Computed values

| crystal | symmetry | system | theory | remark | result |
|---|---|---|---|---|---|
| wurtzite GaN | P63mc | Os on Ga's site, charge +2, spin 1/2, about Cs symmetry, nucleus: Os with 4 N at 1.88 to 1.96 Å, part of the defect and with the most spin | HSE06 | - | local spin population from Voronoi analysis 0.628 electrons; s-orbital spin population in the atom's PAW sphere 0.040 electrons; integrated p spin density inside the atomic PAW sphere 0.002 electrons; integrated d spin density inside the atomic PAW sphere 0.628 electrons; f-electron spin density integrated over the atomic PAW sphere -0.005 electrons |
| hydroxylated monoclinic ZrO2(-111), with 4.5 bridging OH per nm² | - | surface Zr atom (bonded to 5 O, and to O of the adsorbate; 1.2 Å below the adsorbate-free surface's top heavy atom) beside intact adsorbed CF3COOH, coverage 0.75 per nm² | r2SCAN ΔSCF on r2SCAN+rVV10 geometries | its lab check passed, but had no case like this; at best metastable, as a reacted form is lower; a bond of the surface opens; less sure for a transition metal in a compound | Zr 3d5/2 binding energy shift relative to the substrate peak 0.32 eV; initial-state contribution to the Zr 3d5/2 core-level shift relative to the substrate peak 0.20 eV; Zr 3d5/2 XPS shift due to final-state effects, measured from the substrate's own peak 0.12 eV |
| bare Nb(110) substrate | - | ordered monolayer of the amine C8H19N (R-NH2 → RNH2*, R = octyl) | optB88-vdW on rev-vdW-DF2 geometries | this kind of calculation missed its lab check | most stable coverage by energy per molecule (among 3.72, 4.34 and 5.21) 3.72 molecules/nm² |
| C1 Mo1 | P-6m2 | point defect Ag<sub>C</sub> | optB86b-vdW on r2SCAN geometries | not checked against measurements | solution energy of Ag relative to bulk Ag and diamond 8.68 eV |
| amorphous In-Zn oxide (In:Zn = 1:3) | - | Zn atom (bonded to 4 O; 3.17 Å from the defect) at an O vacancy holding one H (charge +1; as H on metal; the missing O was bonded to 1 In and 3 Zn; nearest metals Zn at 1.7 Å, Zn at 2.2 Å, In at 2.2 Å, Zn at 2.5 Å and Zn at 3.2 Å) | r2SCAN | such values missed their lab check; a learned potential made the glass | ⁶⁷Zn quadrupolar coupling constant C_Q 30.1 MHz; asymmetry parameter η of the electric field gradient tensor 0.66 |
| the reaction Al(CH3)3* → Al(CH3)2* + CH3* on Al-terminated RuAl(100) precovered with 1.2 (EtCp) per nm² | - | 1.61 nm² cell | optB88-vdW//rev-vdW-DF2 | the same calculation in rev-vdW-DF2 missed its lab check on clean surfaces' barriers; the barrier may be too high, as the path starts above the reactants' lowest state; the saddle has no imaginary mode on a rigid slab; the layer rearranges into a higher form than its reference, and a lower one may exist; the search may have missed a lower arrangement of the layer | intrinsic activation energy of the surface step, from the adsorbed reactant 0.46 eV; E<sub>a</sub>,app (from the gas-phase reactant) -1.03 eV |
| the aqueous cleavage of the Ge-O bond of Ge(OH)-OGeOH (a cluster model of GeO) by HF2⁻ | - | 3 further explicit waters, etchant at 1 mol/L, associative path | ωB97M-V/SMD//B3LYP-D4 | this method missed its lab check; the change with temperature is unreliable | ΔG‡ at 80 °C (maximum rise in G from the reactants or any prior on- or off-path minimum) 55.8 kJ mol⁻¹; log10 of the reaction rate per bond in 1/s from the Eyring equation at 80 °C with 1 M etchant 4.6 |
| indium gallium oxide (amorphous, 1 In per 2 Ga) | - | O atom (neighbours Ga at 1.80 Å (which has 4 O), Ga at 1.85 Å (4 O), In at 2.22 Å (6 O); 3.24 Å from the defect) at an O vacancy holding one H (charge +1; as H on metal; the missing O was bonded to 3 Ga; nearest metals Ga at 1.9 Å, Ga at 1.9 Å, Ga at 2.6 Å, In at 3.2 Å and Ga at 3.3 Å) | HSE06 ΔSCF on r2SCAN geometries | not checked against measurements; a learned potential made the glass; without the cell's charged background, about 0.2 eV higher per unit of positive charge | O 1s XPS binding energy shift vs. the mean over O atoms in the defect-free film 0.33 eV |
| freestanding (010)-oriented ZrO<sub>2</sub> thin film 6 cation layers thick, cut from the ferroelectric orthorhombic Pca2_1 phase | - | polar axis c, 2×1 cell, bare, doped with 1 Al for Zr and 1 interstitial H per 54 Å² cell, dopants in the outermost cation layer | one-shot HSE06 on r2SCAN+rVV10 orbitals and geometries | not checked against measurements; the k-mesh can miss a band edge | IP (surface near the dopants) 7.86 eV; ionization energy (IE) on the side opposite the dopants 8.76 eV; EA (surface nearest the dopants) 2.60 eV; electron affinity (EA) at the face farther from the dopants 3.50 eV; computed electronic band gap (counting any surface states) 5.3 eV |
| SnSSe/SnS<sub>2</sub> heterobilayer (top/bottom) in AbC/BaC stacking, upper layer Se-Sn-S bottom to top | - | sites lettered from the bottom, anions in capitals, strained to a common lattice | optB86b-vdW | not checked against measurements | valence-band maximum (VBM) vs. vacuum above the slab -6.333 eV; conduction band minimum relative to the top vacuum level -5.735 eV |
| N1 Nb2 | P-31m | point defect Ir<sub>N</sub>, the lowest of the inequivalent sites | r2SCAN | - | Bader charge on Ir -1.93 e; local magnetic moment on Ir 0 μB; relaxation volume 16.9 Å^3; d<sub>min</sub>(Ir-Nb) 2.34 angstrom |
| 4H-SiC | - | complex formed by a vanadium substitutional on Si and a P substitutional on C, 4H polytype, charge +1, spin 1/2, on the quasi-cubic site of C and the quasi-cubic site of Si, about Cs symmetry, nucleus: C with 4 Si at 1.86 to 1.89 Å, 4.03 Å from the atom with the most spin, mean of 2 alike | DD-PBE0 on HSE06 geometries | - | carbon-13 contact hyperfine coupling 7.83 MHz; axial component b of the carbon-13 hyperfine tensor (A∥ = a + 2b) 0.99 MHz; local spin population from Voronoi analysis 0.008 electrons |